Simulation summary

RPBE gives an adsorbed Ta monomer on Co(0001) stretched biaxially by 3% a shortest distance to an Co atom at the most stable adsorption site of 2.28 Å, a vertical adatom height in the most favourable adsorption site, referenced to the clean surface's outermost atom of 1.65 Å, a net atomic charge from Bader analysis at the most stable site of 0.66 e, an absolute Hirshfeld spin moment of the adatom at its most stable site of 0.80 μB and a hcp-hollow energy minus fcc-hollow energy of -0.299 eV.